According to r²SCAN, intermetallic RhPd15Cu4 (space group P4/mmm) has an occupation n_4d per Rh atom of 8.2, a band center ε_4d − E_F of occupied Rh states of -2.49 eV, an occupation n_4d per Pd atom of 9.3, a band center ε_4d − E_F of occupied Pd states of -2.71 eV, an occupation n_3d per Cu atom of 9.8 and a band center ε_3d − E_F of occupied Cu states of -2.03 eV.
At the r²SCAN level, FNa5O16Pr4Si4 (space group I-4) shows an occupation n_2p per F atom of 5.6 and a F 2p-band center vs. VBM (occupied states) of -3.16 eV.
At the r²SCAN+rVV10 level, C7H19Cl2N3OPtS (space group Cc) shows an occupation n_2p per C atom of 3.0, a C 2p-band center vs. VBM (occupied states) of -5.57 eV, an occupation n_2p per O atom of 4.8, an O 2p-band center vs. VBM (occupied states) of -3.63 eV, an occupation n_3p per S atom of 2.4 and a S 3p-band center vs. VBM (occupied states) of -6.76 eV.
At the r²SCAN+rVV10 level, FrNiPS4 (space group I4/mcm) shows an occupation n_3d per Ni atom of 8.8, a Ni 3d-band center vs. VBM (occupied states) of -1.12 eV, an occupation n_3p per P atom of 2.8, an occupation n_3p per S atom of 4.6 and a S 3p-band center vs. VBM (occupied states) of -3.37 eV.
At the r²SCAN+rVV10 level, K2TlCeS4 (potassium thallium cerium sulfide) (space group P2/m) shows an occupation n_4f per Ce atom of 1.1, a band center ε_4f − E_F of occupied Ce states of -0.64 eV, an occupation n_3p per S atom of 4.8 and a band center ε_3p − E_F of occupied S states of -2.53 eV.
According to r²SCAN, ScCo4In (space group F-43m) has an occupation n_5p per In atom of 2.8 and a band center ε_5p − E_F of occupied In states of -3.51 eV.
At the r²SCAN level, V4Cr2Ga3C3 (vanadium chromium gallium carbide) (space group C2/c) shows an occupation n_3d per V atom of 3.9, a band center ε_3d − E_F of occupied V states of -2.65 eV, an occupation n_3d per Cr atom of 5.1, a band center ε_3d − E_F of occupied Cr states of -2.53 eV, an occupation n_4s per Ga atom of 1.1 and a band center ε_4s − E_F of occupied Ga states of -6.60 eV.
At the r²SCAN+rVV10 level, Cs2AgHgCl5 (space group Cmc21) shows an occupation n_5p per Cs atom of 6.0, a Cs 5p-band center vs. VBM (occupied states) of -6.74 eV, an occupation n_4d per Ag atom of 9.9, an Ag 4d-band center vs. VBM (occupied states) of -1.63 eV, an occupation n_5d per Hg atom of 10 and a Hg 5d-band center vs. VBM (occupied states) of -5.72 eV.
According to r²SCAN+rVV10, Tl2GeBrCl3 (space group I4mm) has an occupation n_4p per Br atom of 5.4, a Br 4p-band center vs. VBM (occupied states) of -2.86 eV, an occupation n_3p per Cl atom of 5.4 and a Cl 3p-band center vs. VBM (occupied states) of -3.99 eV.
According to r²SCAN+U, Sr4CoHfO8 (strontium cobalt hafnium oxide) (space group Cmmm) has an occupation n_3d per Co atom of 6.9, a Co 3d-band center vs. VBM (occupied states) of -3.50 eV, an occupation n_5d per Hf atom of 1.9, a Hf 5d-band center vs. VBM (occupied states) of -2.93 eV, an occupation n_2p per O atom of 5.1 and an O 2p-band center vs. VBM (occupied states) of -1.72 eV.
According to r²SCAN, CuCl (space group Pa-3) has an occupation n_3d per Cu atom of 9.8, a Cu 3d-band center vs. VBM (occupied states) of -1.24 eV, an occupation n_3p per Cl atom of 5.6 and a Cl 3p-band center vs. VBM (occupied states) of -5.08 eV.
At the r²SCAN level, intermetallic Ba8NiAgAu2 (space group P2/m) shows an occupation n_5p per Ba atom of 6.0, a band center ε_5p − E_F of occupied Ba states of -14.57 eV, an occupation n_3d per Ni atom of 9.2, a band center ε_3d − E_F of occupied Ni states of -1.46 eV, an occupation n_4d per Ag atom of 9.9 and a band center ε_4d − E_F of occupied Ag states of -5.23 eV.